Computed values

tetragonal Yb2SnGe2 in #127, Si-on-Ge substitution, 1/12 substitution
functional: GGA-PBEsol
substitutional energy: 0.16 eV

Ge10Si5C in Pm, In substituting for Ge (site 3 of 10), 1 in 20
functional: GGA-PBEsol
substitutional energy: 0.82 eV

cubic perovskite CsSrF3, O-on-F substitution, 1/21 substitution
functional: r2SCAN+D4
remark: doubtful: it includes the strain energy of another functional's geometry
substitutional energy: 4.12 eV

orthorhombic Ba2AgIn7 in #21, Mg-on-In substitution (site 1 of 5), 1/21 substitution
functional: PET-OMat-S (machine-learned potential)
substitutional energy: 0.05 eV

Hf2CoAl8 in Cmmm, Pb substituting for Al (site 1 of 3), 1 in 24
functional: HSE06 hybrid DFT
substitutional energy: 1.97 eV

W2N3 in P63/mmc, As substituting for N (3-fold site), 1 in 24
functional: PET-OMAD-S (machine-learned potential)
remark: doubtful: it includes the strain energy of another functional's geometry
substitutional energy: -0.24 eV

Ti2AlN MAX phase, Mg-on-Al substitution, 1/8 substitution
functional: HSE06 hybrid DFT
substitutional energy: 1.24 eV

tetragonal NaMnBi in #129, Sn-on-Bi substitution, 1/8 substitution
functional: GGA-PBEsol
substitutional energy: 0.50 eV

AlB2-type TaB2 in #191, P-on-B substitution, 1/16 substitution
functional: MS2
remark: doubtful: it includes the strain energy of another functional's geometry
substitutional energy: 3.98 eV

tetragonal MgTiRh4Zn2 in #123, Cd-on-Zn substitution (site 1 of 2), 1/8 substitution
functional: r2SCAN+SOC
substitutional energy: 1.09 eV

chalcopyrite ZnSnP2 in I-42d, Hf substituting for Zn, 1 in 8
functional: DFT-LDA
remark: doubtful: it includes the strain energy of another functional's geometry
substitutional energy: 0.84 eV

tetragonal VPd3Au12 in #123, Co-on-Pd substitution (site 2 of 2), 1/6 substitution
functional: r2SCAN meta-GGA
substitutional energy: 0.90 eV

pyrite-type SiN2, B-on-N substitution, 1/16 substitution
functional: SevenNet-l3i5 (machine-learned potential)
substitutional energy: 2.17 eV

trigonal CdHgSeTe in #156, Sb-on-Se substitution (site 1 of 3), 1/9 substitution
functional: GGA-PBEsol
substitutional energy: 1.26 eV

pyrochlore In2Ge2O7, Pt-on-In substitution, 1/8 substitution
functional: AM05
remark: doubtful: it includes the strain energy of another functional's geometry
substitutional energy: 4.25 eV

rhombohedral In4AlAs3Sb2 in #160, Bi-on-Sb substitution (next to 4 In), 1/8 substitution
functional: r2SCAN meta-GGA
substitutional energy: 0.49 eV